low-density non-crystalline InGaZnO4 (mass density 5.24 g/cm³), O atom (bonded to 2 In and 2 Ga; 3.32 Å from the defect) at interstitial H (charge -1; as H on metal; nearest metals Ga at 1.6 Å, In at 2.0 Å, Ga at 2.9 Å, Ga at 3.1 Å and Ga at 3.1 Å) by r²SCAN (remark: not checked against measurements; a learned potential made the glass; usually not the lowest form at this charge; without the cell's charged background, about 0.2 eV higher per unit of positive charge; with the core hole its sign may differ) → O 1s binding energy shift in the initial-state approximation, relative to the O mean in the pristine film 0.16 eV, initial-state O 1s core-level shift (CLS) from the same atom's binding energy in the pristine structure -0.46 eV